Simulation summary

formula, case, functional, remark, result
O_3≡Si• defect near the SiO2/Si(110) interface (model 2), "z = 3.5 Å into amorphous SiO2, with z = 0 at interface 1", HSE06 hybrid DFT, one site in one model; not converged with the cell's size; this method missed its lab check, "E_t − E_v (+1/0), Si 0.70 eV; distance of the (+1/0) trap level below E_C of Si 0.42 eV; thermodynamic transition level ε(+1/0) relative to the valence band maximum of amorphous SiO2 4.37 eV; (+1/0) charge transition level below the CBM of amorphous SiO2 3.11 eV"
interstitial H near the interface of HfO2/SiO2 on Si(110), "2.7 Å into the amorphous SiO2 from interface 3, the second interface of SiO2 with HfO2, bonded to 1 O at charge +1, bonded to 2 Hf at charge -1", HISS, one site in one model; one charge is only metastable; its depth differs with its charge; the same calculation in HSE06 missed its lab check, "E_t − E_v (+1/0), Si 3.70 eV; E_t − E_v (0/-1), Si -1.37 eV"
Si4O5N2 on Si(001), "Si dangling bond (backed by three Si, a centre of the Pb family) near the interface, 0.9 Å into the Si from interface 1", TASK, one site in one model; the same calculation in HSE06 failed its lab check, "E_t − E_v (0/-1), Si 0.94 eV"
an N dangling bond (backed by two Si) near the interface of Si3N4 on Si(001), 4.4 Å into the amorphous Si3N4 from interface 1, HISS, one site in one model; one charge is only metastable; the same calculation in HSE06 missed its lab check, "E_t − E_v (+1/0), Si -1.14 eV"
near-interface O vacancy in HfO2/Si(001), "2.6 Å into amorphous HfO2 from interface 2, the lower (001) face of Si against HfO2, site bonded to 3 Hf", HISS, one site in one model; one charge is only metastable; the glass itself may hold the carrier; the same calculation in HSE06 missed its lab check, "E_t − E_v (+1/0), Si 1.86 eV"
near-interface O vacancy in Al2O3/Si(001), "in amorphous Al2O3, 4.3 Å from interface 1 (Al2O3 on the top Si(001) surface), site bonded to 3 Al", r2SCAN meta-GGA, one site in one model; one charge is only metastable; includes a wider rearrangement of the stack; not converged with the cell's size; a lower structure may be missing; the same calculation in HSE06 missed its lab check, "E_t − E_v (+2/0), Si 1.19 eV"